Computed values

* OH-terminated m-ZrO2(-111) (4.5 bridging OH nm⁻²), Si atom (in ClH2Si; bonded to 2 H and Cl, and to 2 O of the surface) of the adsorbed product of the step O-H* + SiH2Cl2 → O-SiH2Cl* + HCl, coverage 0.75 per nm²: PBEsol ΔSCF on r²SCAN+rVV10 geometries (remark: not checked against measurements; the product may have lower forms) Si 2p3/2 core-level shift relative to Si bonded to 2 H and 2 Cl in gas-phase SiH2Cl2 -2.71 eV
* the aqueous conversion of [NiCl4(H2O)2]⁻ (octahedral, doublet) to [NiCl4]⁻ (tetrahedral, quartet), balanced by liquid water: LC-ωPBE-D3(BJ)/SMD//B3LYP-D4 with no outer waters (remark: not checked against measurements) standard Gibbs free energy change at 25 °C -28.6 kJ/mol
* bare Cu(111), surface Cu atom (bonded to 9 Cu, and to N of the adsorbate; 0.1 Å above the adsorbate-free surface's top heavy atom; one of 4 alike) beside the adsorbed product of the step N2H4 → NH2* + NH2* (N2H4 dissociates at its N-N bond), coverage 1.14 per nm²: r²SCAN+rVV10 (remark: the product may have lower forms) shortest Cu-Cu bond distance 2.48 Å, Cu-Cu bond length (max) 2.60 Å, Cu–N bond length to the adsorbate 1.96 Å
* the transition state of the gas-phase protolysis ZrF4 + CH3CH(CH3)OH → Zr(CH3CH(CH3)O)F3 + HF, singlet path: ωB97X-D3(BJ) d(Zr–F) of the breaking bond 2.29 Å, Mayer bond order (MBO) of the Zr–F bond being broken 0.35, d(H–O) of the breaking bond 1.32 Å, Mayer bond order (MBO) of the H–O bond being broken 0.31, Zr···O separation in the nascent bond 2.04 Å, MBO of the forming Zr–O bond 0.66
* gas-phase reaction Ni(acac)2 + SiH2Cl2 → Ni(SiHCl2)(acac) + Hacac, Hacac: acetylacetone (enol), acac: acetylacetonate: ωB97X-D3(BJ) (remark: a ground state's spin is unsure) entropy change from separated reactants to the triplet-path TS at 298 K and 1 bar -176.1 J/(mol K), ZPE(TS) − ZPE(separated reactants) for the triplet channel -4.8 kJ/mol
* amorphous In-Ga-Zn oxide (In:Ga:Zn = 2:3:1), O atom (bonded to 2 In, 1 Ga and 1 Zn; to 1 In, 2 Ga and 1 Zn without the defect; 1.94 Å from the defect) at an O vacancy (charge +2; the missing O was bonded to 2 In and 1 Ga; nearest metals In at 1.7 Å, Ga at 2.1 Å, In at 2.5 Å, Ga at 2.8 Å and Zn at 3.0 Å): HSE06 on r²SCAN geometries (remark: such values missed their lab check; a learned potential made the glass; includes a lasting rearrangement of the glass) NQCC C_Q for ¹⁷O 4.05 MHz
* am-In2O3, O atom (bonded to 4 In; 2.79 Å from the defect) at an O vacancy with one H 2.5 Å away (charge -1; as H on metal; the missing O was bonded to 3 In; the metals nearest to the vacant site are In at 1.7 Å, In at 2.0 Å, In at 2.5 Å, In at 3.3 Å and In at 4.0 Å): r²SCAN (remark: such values missed their lab check; a learned potential made the glass; it may ionize in a larger cell; metals trap two of the electrons, and in HSE06 such forms are almost never as stable as charge +1) NQCC C_Q for ¹⁷O -1.95 MHz, electric field gradient asymmetry parameter 0.77
* a-InGaZnO4 obtained at a quenching rate of 3 K ps⁻¹, O atom (neighbours Ga at 1.87 Å (which has 5 O), Ga at 1.89 Å (4 O), Zn at 2.00 Å (4 O), In at 2.24 Å (6 O)), defect-free, quenched sample 8, 1 eV broadening, energy scale calibrated to ZnO's measured peak: r²SCAN with half a core hole (remark: such values missed their lab check; a learned potential made the glass) O K-edge XANES onset energy at σ = 0.25 Mb 533.08 eV, normalized first moment of the O K-edge XAS spectrum over 528–548 eV 539.34 eV, O K-edge XAS peak position (1st of 3 peaks) 535.2 eV, O K-edge absorption peak energy (2nd of 3 peaks) 537.9 eV, photon energy at the 3rd of 3 O K-edge absorption maxima 543.8 eV
* V_N–F complex near the pseudomorphic Al0.25Ga0.75N/GaN(0001) interface, 1.0 Å into the Al0.25Ga0.75N from interface 1, the Ga face, (0001), of GaN against Al0.25Ga0.75N: r²SCAN (remark: one site in one model; not checked against measurements) F binding energy at fixed charge state q = +2 (free-atom reference, positive = bound) 6.45 eV, F binding energy at fixed charge state q = +1 (free-atom reference, positive = bound) 4.00 eV, F binding energy at fixed charge state q = 0 (free-atom reference, positive = bound) 4.50 eV, binding energy (BE) relative to gas-phase atomic F (EF − E_VBM = 0 in GaN, positive means bound) 6.35 eV, energy released on binding a free F atom with the Fermi level in the middle of the GaN band gap 5.17 eV, BE w.r.t. free F atom (positive = bound, EF at GaN CB edge) 4.39 eV
* AlHI(a) → AlH(a) + I(a) on the Al-terminated (10-11) face of Ni2Al3: r²SCAN+rVV10//rev-vdW-DF2 (remark: this method puts whole depositions too far uphill) reaction energy with each species adsorbed separately -0.51 eV
* gaseous PO, name: phosphorus monoxide: G0W0@ωB97X-D3(BJ)//ωB97X-D3(BJ) (remark: not checked against measurements) vertical ionization energy from occupied level 7 (counted from the HOMO, degenerate levels as one) 18.6 eV, vertical ionization energy from occupied level 8 (counted from the HOMO, degenerate levels as one) 31.2 eV
* lone Mg ad-atom on Rh(111): GGA-PBEsol nearest-neighbour distance to Rh at the saddle point for the most facile hop 2.51 Å, height h at the TS of the most favorable hop, above the top atom of the clean surface 2.07 Å, Bader charge at the transition state for the most favourable hop 1.22 e, abs(ms) of the adatom from Hirshfeld partitioning, saddle point of the lowest-barrier hop 0.00 μB
* hydroxylated wz-ZnO(0001) (5.6 μ-OH nm⁻²), N atom (bonded to 2 H and N, and to Zn of the surface; donating an H bond to O; one of 2 alike) of intact adsorbed N2H4, coverage 0.92 per nm²: r²SCAN ΔSCF on r²SCAN+rVV10 geometries (remark: the slab has an unscreened polarization field; the slab's own field lowers the top's lines by roughly 0.2 eV against the substrate's; a bond of the surface opens) N 1s binding energy (referenced to the vacuum level of the adsorbate-free surface, calibrated to one measured line) 404.19 eV
* antiparallel bilayer of H-WTe2 on GaS sliding from AbbA BaB to AbbA CbC stacking, sites lettered from the bottom, anions in capitals, strained to a common lattice: LDA (remark: not checked against measurements) peak interlayer shear stress (out of AbbA BaB stacking) 532 MPa
* N on O's site with added H near the interface of amorphous Al2O3 on β-Ga2O3(-201), 3.3 Å into the β-Ga2O3 from interface 1: r²SCAN (remark: one site in one model; not checked against measurements) H binding energy at fixed charge state q = +2 (free-atom reference, positive = bound) 3.59 eV, H binding energy at fixed charge state q = 0 (free-atom reference, positive = bound) 4.49 eV, binding energy (positive if bound) relative to a free H atom (Fermi level at mid-gap of β-Ga2O3) 4.49 eV, binding energy (positive if bound) relative to a free H atom (Fermi level at the CBM of β-Ga2O3) 3.41 eV
* (101) surface of α-cristobalite (SiO2) with 4.9 Cl nm⁻², one impact of a neutral 25 eV Ar atom, incident along the normal, aimed at a point 0.1 Å from the highest Si atom, on a line that passes 0.79 Å from Cl 1.9 Å above the top and 0.10 Å from Si at the top, slab at 0 K: RPBE on r²SCAN geometries (remark: not checked against measurements; one trajectory, not a mean) total-energy difference, final state (relaxed slab, departed species at rest) minus initial state (undisturbed slab, free projectile) 5.28 eV